* trigonal divanadium nitride (#162), Cu_{N} center, most favorable crystallographically distinct site, rich conditions limited only by the pure elements or spontaneous vacancies, no other intermetallics or compounds included: r2SCAN (remark: not checked against measurements) E_sol(Cu), V-rich, μ_Cu = E_bulk(Cu) 3.54 eV, E_sol(Cu), N-rich, μ_Cu = E_bulk(Cu) 6.82 eV
* hexagonal Ti2AlC (titanium aluminum carbide) (#194), Ru_{C} center: optB86b-vdW on r2SCAN geometries (remark: not checked against measurements) heat of solution of ruthenium (references: bulk Ru, diamond-phase carbon) 5.64 eV
* an extra Mo atom in amorphous SiO2, charge +3, Fermi level at mid-gap, mean over cells' lowest sites: r2SCAN (remark: not checked against measurements; a learned potential made the glass) solution energy referenced to bulk Mo 8.18 eV, solution energy with a gas-phase Mo atom as reference 2.56 eV
* extra Mg atom in phosphosilicate glass with one P to eight Si, charge q = +2, EF − E_VBM = Eg/2, mean of the per-cell minimum-energy sites: DD-PBE0 on r2SCAN geometries (remark: not checked against measurements; the glass is a bond-switching model) solution energy with a gas-phase Mg atom as reference -3.36 eV